Computed values

Calculations on cyclo[C(CH3)CH2CH2CH2CH](ads) on Ir(100) with detailed balance with unit sticking on optB88-vdW//rev-vdW-DF2 (remark: the same calculation in rev-vdW-DF2 missed its lab check on binding energies) yield a log10 of the desorption rate constant in s⁻¹ (200 °C) of -0.5, a log10 of the desorption rate constant in s⁻¹ (300 °C) of 2.8 and a log10 of the desorption rate constant in s⁻¹ (400 °C) of 5.1. With detailed balance with unit sticking on optB88-vdW//rev-vdW-DF2, we obtain for CH3CH2CH2CH3 adsorbed on θ-CuAl2(101) (Al/Cu-terminated) (remark: the same calculation in rev-vdW-DF2 missed its lab check on binding energies) a log10 of the desorption rate constant in s⁻¹ (200 °C) of 11.2, a log10 of the desorption rate constant in s⁻¹ (300 °C) of 11.8 and a log10 of the desorption rate constant in s⁻¹ (400 °C) of 12.2. Calculations on CH3N(CH3)CH2C(CH3)O adsorbed on Al-terminated Ni2Al3(10-11) with detailed balance with unit sticking on r2SCAN+rVV10//rev-vdW-DF2 (remark: the same calculation in rev-vdW-DF2 missed its lab check on binding energies) yield a log10 of the desorption rate constant in s⁻¹ (200 °C) of -14.4, a log10 of the desorption rate constant in s⁻¹ (300 °C) of -8.3 and a log10 of the desorption rate constant in s⁻¹ (400 °C) of -4.1.